Calculated properties

HfOSe (space group P213); HSE06, on the structure from r2SCAN+rVV10, of the electrons alone, at long wavelengths; birefringence in HSE06: 0.000; refractive index in HSE06: 2.683
Hf2O3Se (space group P2_1); HSE06, on the structure from r2SCAN+rVV10, of the electrons alone, at long wavelengths; birefringence in HSE06: 0.109; refractive index in HSE06: 2.350
silica (space group C2/m); HSE06, on the structure from r2SCAN, of the electrons alone, at long wavelengths; birefringence in HSE06: 0.229; refractive index in HSE06: 1.509 [measured: SiO2 (quartz, P3121): size of the birefringence 0.009 (amethyst quartz), refractive index 1.555 (average index)]
La3SnO6 (space group R-3); HSE06, on the structure from r2SCAN, of the electrons alone, at long wavelengths; birefringence in HSE06: 0.038; refractive index in HSE06: 2.006
wurtzite gallium antimonide; HSE06, on the structure from r2SCAN+rVV10, of the electrons alone, at long wavelengths; birefringence in HSE06: 0.094; refractive index in HSE06: 3.591 [measured: GaSb (F-43m): refractive index 3.8 (optical region)]
InSbTe3 (space group R3m); HSE06, on the structure from r2SCAN+rVV10, of the electrons alone, at long wavelengths; birefringence in HSE06: 0.563; refractive index in HSE06: 3.730
thallium triiodide (space group P-3c1); HSE06, on the structure from r2SCAN+rVV10, of the electrons alone, at long wavelengths; birefringence in HSE06: 0.103; refractive index in HSE06: 2.598
Gd2Mn2O7 (space group Fd-3m); HSE06, on the structure from r2SCAN, of the electrons alone, at long wavelengths; birefringence in HSE06: 0.000; refractive index in HSE06: 2.518